Computed values

a-InGaZnO (In:Ga:Zn = 4:2:3), O atom (bonded to 2 In and 2 Zn; 2.57 Å from the defect) at an O vacancy holding one H (charge +1; as H on metal; the missing O was bonded to 2 In and 2 Zn; nearest metals Zn at 1.8 Å, Zn at 1.9 Å, In at 2.0 Å, In at 2.6 Å and In at 3.7 Å) by HSE06 on r2SCAN geometries (remark: such values missed their lab check; a learned potential made the glass) → quadrupole coupling C_Q of ¹⁷O 2.20 MHz
amorphous-phase InGaZnO4, O atom (bonded to 1 In and 2 Ga; 2.62 Å from the defect) at an O vacancy holding one H (charge +1; as H on metal; the missing O was bonded to 1 In, 1 Ga and 2 Zn; nearest metals Ga at 1.9 Å, In at 2.3 Å, Zn at 2.6 Å, Zn at 3.1 Å and In at 3.6 Å) by HSE06 on r2SCAN geometries (remark: such values missed their lab check; a learned potential made the glass; includes a lasting rearrangement of the glass) → quadrupole coupling C_Q of ¹⁷O 4.92 MHz
amorphous In-Ga oxide (In:Ga = 1:1), O atom (bonded to 2 In and 2 Ga at 2.01 to 2.18 Å), defect-free, quenched sample 1 by HSE06 on r2SCAN geometries (remark: such values missed their lab check; a learned potential made the glass; the sign means little, as η is near 1) → quadrupole coupling C_Q of ¹⁷O -2.76 MHz
a-InGaZnO (In:Ga:Zn = 1:3:2), O atom (neighbours Ga at 1.86 Å (which has 5 O), Zn at 2.00 Å (5 O), In at 2.20 Å (6 O), Zn at 2.40 Å (4 O); 2.91 Å from the defect) at interstitial H (charge -1; as H on metal; nearest metals Zn at 1.6 Å, Ga at 2.2 Å, Zn at 2.7 Å, Ga at 2.9 Å and In at 3.0 Å) by HSE06 on r2SCAN geometries (remark: such values missed their lab check; a learned potential made the glass; usually not the lowest form at this charge) → quadrupole coupling C_Q of ¹⁷O 3.96 MHz, field-gradient asymmetry η 0.51
amorphous-phase In2O3, O atom (bonded to 4 In at 2.14 to 2.24 Å), defect-free, quenched sample 3 by LAK on r2SCAN geometries (remark: such values missed their lab check; a learned potential made the glass) → quadrupole coupling C_Q of ¹⁷O -1.58 MHz